1. reaction MoH((CH3)3CN)2Cl* → Mo((CH3)3CN)2Cl* + H* on Mo(110): optB88-vdW//rev-vdW-DF2 (remark: this method puts whole depositions too far uphill; a ligand is bound by another atom than usual) ΔE_rxn (species adsorbed separately) 0.33 eV
2. reaction cod* + O* → cyclo[CH2CH2CHCHCH2CHCHCH]* + OH* on Rh(211), cod: 1,5-cyclooctadiene: optB88-vdW//rev-vdW-DF2 (remark: not checked against measurements) ΔE_rxn (species adsorbed separately) -0.48 eV
3. scission of surface-bound CHCNCH into surface-bound CHNC and CH on Ru(10-11): RPBE//rev-vdW-DF2 (remark: not checked against measurements) ΔE_rxn (species adsorbed separately) -0.79 eV
4. SiClF(a) → SiF(a) + Cl(a) on the Si-terminated (10-12) face of NbSi2: r2SCAN+rVV10//rev-vdW-DF2 (remark: not checked against measurements) ΔE_rxn (species adsorbed separately) -0.85 eV
5. the reaction CHCH2OH* → CCH2OH* + H* on Co(0001): optB88-vdW//rev-vdW-DF2 (remark: not checked against measurements) ΔE_rxn (species adsorbed separately) -0.33 eV
6. amorphous SiO2 film surface with an areal OH density of 4.1/nm², reaction O-H* + Mo(NtBu)2(NMe2)2 → O-Mo(NtBu)(NHtBu)(NMe2)2* (Mo(NtBu)2(NMe2)2 = bis(tert-butylimido)bis(dimethylamido)molybdenum), supercell area of 1.45 nm²: HSE06-D3(BJ)//r2SCAN+rVV10 (remark: not checked against measurements; one patch of a glass that a learned potential made; the reference surface relaxed to a lower form; the slab has a lower form) energy of the adsorbed products relative to the separated reactants -1.67 eV
7. the reaction Si2H6* + I* → SiH3SiH2* + HI* on Si-terminated hexagonal MoSi2(10-11): RPBE//rev-vdW-DF2 (remark: not checked against measurements; the surface itself rearranges; a bond is so stretched that an adsorbate may be little more than its pieces) ΔE_rxn (species adsorbed separately) 0.75 eV
8. Si(100)-(2×1), with one H on each dimer atom, reaction Si-H* + Ru(C6H6)(chd) → Si-Ru(chd)(C6H6·H)* (Ru(C6H6)(chd) = (benzene)(1,3-cyclohexadiene)ruthenium), 1.18 nm² cell: rev-vdW-DF2//r2SCAN+rVV10 (remark: not checked against measurements) energy of the adsorbed products relative to the separated reactants -0.59 eV
9. scission of surface-bound CH3C(C)(CH3)NH2 into surface-bound CH3C(C)CH3 and NH2 on Ir(111): rev-vdW-DF2 (remark: not checked against measurements) ΔE_rxn (species adsorbed separately) -0.23 eV
10. reaction cyclo[CCCHCHCHCH]* → CHCHCHCHCC* on Si-terminated tetragonal WSi2(112): RPBE//rev-vdW-DF2 (remark: not checked against measurements; the surface itself rearranges) ΔE_rxn (species adsorbed separately) 1.00 eV
11. bare tungsten(110), reaction [C2H5O]* + Hf(MeCp)2Me(OMe) → Me* + [C2H5O]Hf(MeCp)2(OMe) (Hf(MeCp)2Me(OMe) = methoxo(methyl)bis(methylcyclopentadienyl)hafnium) at a full inhibitor layer of ethanol (bound by EtOH → C2H5O* + ½ H2; 6.7 per nm²), supercell area of 1.48 nm²: rev-vdW-DF2//r2SCAN+rVV10 (remark: not checked against measurements) energy of the adsorbed products relative to the separated reactants -0.26 eV
12. formation of MoOCl2* and H2O* from MoO(OH)Cl2* and H* on the (001) facet of β-Mo2N terminated by both molybdenum and nitrogen: r2SCAN+rVV10//rev-vdW-DF2 (remark: this method puts whole depositions too far uphill) ΔE_rxn (species adsorbed separately) 1.59 eV